Simulation summary

We ran DFT-PBEsol on rhombohedral KCuF6 (space group R-3) (remark: doubtful) and found that its static dielectric constant κ is 7.6.

When cubic TbMn4Au (space group F-43m) is calculated with PET-OMat-S (machine-learned potential) (remark: not the ground state), the compression modulus is 92 GPa.

We ran PET-OMAD-S (machine-learned potential) on Cu4Zn3 (space group Immm) (at 2.5 GPa) and found that its average volume per atom is 11.9 Å³/atom.

We ran PBEsol+DMFT on Ba3NiO4 (space group R-3c) (+2% uniaxial strain along [0001], other dimensions held) and found that its largest screened d-shell local moment in the paramagnetic phase is 1.889 Bohr magnetons and its instantaneous d-shell moment (maximum over sites) is 1.932 Bohr magnetons.